Simulation summary

MgZn4CoO6 [No. 156] was studied in PBE (remark: not the ground state), where its DOS near E_F (about ±0.4 eV) equals 0.128 states/eV per atom, its spin polarisation near the Fermi level equals -82.93 % and its largest local spin magnetic moment μ_spin equals 2.368 μ_B.